- ε-CoSi, +2% [111] uniaxial strain: GFN1-xTB (tight binding) energy relative to the unstrained cell 2.450 meV/atom, uniaxial stress, positive in tension 3.328 GPa
- 87R-SiC, -0.75% [1-100] uniaxial strain: Tersoff (force field) energy relative to the unstrained cell 0.823 meV/atom, uniaxial stress, positive in tension -3.393 GPa
- Sn3Si3N8 [C2], +1.5% uniaxial strain along [001]: PET-OMat-S+D3(BJ) (machine-learned potential) energy relative to the unstrained cell 1.238 meV/atom, uniaxial stress, positive in tension 2.229 GPa
- NiAgCu12Ge2 [Imm2, #44], -3.6% (001) biaxial strain: PET-OMat-S (machine-learned potential) energy relative to the unstrained cell 19.33 meV/atom, mean in-plane stress, positive in tension -7.205 GPa